{"compound": "Bi2CuVO7", "space_group": "P-1", "method": "r2SCAN+U", "per-atom electron population of the occupied V(3d) states": 2.9, "V 3d-band center vs. VBM (occupied states) [eV]": -3.36, "per-atom electron population of the occupied O(2p) states": 4.9, "O 2p-band center vs. VBM (occupied states) [eV]": -2.65}
{"compound": "CdRa2Ge2O7", "space_group": "No. 113", "method": "r2SCAN meta-GGA", "per-atom electron population of the occupied O(2p) states": 5.2, "O 2p-band center vs. VBM (occupied states) [eV]": -1.61}
{"compound": "Hf3CoN", "space_group": "Cmcm", "method": "r2SCAN meta-GGA", "per-atom electron population of the occupied Hf(5d) states": 2.9, "centre of gravity of the occupied Hf 5d states with respect to the Fermi energy [eV]": -2.39, "per-atom electron population of the occupied Co(3d) states": 7.8, "centre of gravity of the occupied Co 3d states with respect to the Fermi energy [eV]": -2.17, "per-atom electron population of the occupied N(2p) states": 4.1, "centre of gravity of the occupied N 2p states with respect to the Fermi energy [eV]": -5.10}
{"compound": "Ba4SrCa5", "space_group": "P4/mmm", "method": "r2SCAN meta-GGA", "per-atom electron population of the occupied Ba(5p) states": 6.0, "centre of gravity of the occupied Ba 5p states with respect to the Fermi energy [eV]": -14.43}
{"compound": "RhGeTe", "space_group": "No. 14", "method": "r2SCAN meta-GGA", "per-atom electron population of the occupied Te(5s) states": 1.7, "Te 5s-band center vs. VBM (occupied states) [eV]": -11.68, "per-atom electron population of the occupied Te(5p) states": 4.0, "Te 5p-band center vs. VBM (occupied states) [eV]": -3.42}
{"compound": "Ga2Cu3CaSb2O12", "space_group": "No. 201", "method": "r2SCAN+U", "per-atom electron population of the occupied Cu(3d) states": 9.2, "Cu 3d-band center vs. VBM (occupied states) [eV]": -3.19, "per-atom electron population of the occupied Ga(4s) states": 0.5, "Ga 4s-band center vs. VBM (occupied states) [eV]": -6.46, "per-atom electron population of the occupied Ga(4p) states": 0.8, "Ga 4p-band center vs. VBM (occupied states) [eV]": -4.41}
{"compound": "Mg-Ga compound Mg7Ga2", "space_group": "No. 162", "method": "r2SCAN meta-GGA", "per-atom electron population of the occupied Ga(4s) states": 1.6, "centre of gravity of the occupied Ga 4s states with respect to the Fermi energy [eV]": -5.75, "per-atom electron population of the occupied Ga(4p) states": 3.0, "centre of gravity of the occupied Ga 4p states with respect to the Fermi energy [eV]": -2.78}
{"compound": "La-Co-Rh compound La12Co5Rh", "space_group": "No. 12", "method": "r2SCAN+rVV10", "per-atom electron population of the occupied La(5d) states": 2.2, "centre of gravity of the occupied La 5d states with respect to the Fermi energy [eV]": -1.64, "per-atom electron population of the occupied La(4f) states": 0.2, "centre of gravity of the occupied La 4f states with respect to the Fermi energy [eV]": -1.48, "per-atom electron population of the occupied Co(3d) states": 8.0, "centre of gravity of the occupied Co 3d states with respect to the Fermi energy [eV]": -1.64}